compound	system	method	remark	result
GaF₃ (amorphous)	reaction Ga(Me2amd)2* + F* → Ga vacancy + GaF(Me2amd)2(g) (Me2amd = N,N'-dimethylacetamidinate) at a top Ga atom (originally bonded to 5 F), 1.39 nm² surface cell	rev-vdW-DF2//r2SCAN+rVV10	not checked against measurements; one site of one small amorphous model	E_des(etch product) 3.14 eV
bare 4H-SiC(11-20)	etch step SOCl2(g) → 2 Cl (each on 1 Si) + SO (on 1 C and 1 Si) (SOCl2 breaking its S-Cl bond), 1.07 nm² cell	RPBE//r2SCAN+rVV10	not checked against measurements	energy of the product relative to the separated reactants -2.39 eV
hydrolytic cleavage of the silicon–oxygen bond of the SiO₂ model compound SiF₃-OSi(OSiH₃)₃ facilitated by aqueous H₃PO₄	1 M etchant, 3 more waters treated explicitly, associative channel	LC-ωPBE-D3(BJ)/SMD//B3LYP-D4	this method missed its lab check; no saddle was found, so a constrained structure stands in for it	ΔG‡(TS1) vs. separated reactants (Si–O formation, 25 °C) 27.6 kJ/mol
Pca2₁ HfO₂ with 6.25% Lu on cation sites, compensated by vacancies on 1.56% of O sites	biaxially strained (0%) (111) film, single Hf₃₀Lu₂O₆₃ SQS, coherent polarization reversal through the tetragonal structure	LDA	the same calculation in r2SCAN+rVV10 missed its lab check; real films switch at far lower fields	homogeneous-switching coercive field from the path's steepest slope, forward 14.3 MV/cm; ideal coercive field from the steepest point of the switching energy profile, backward 13.7 MV/cm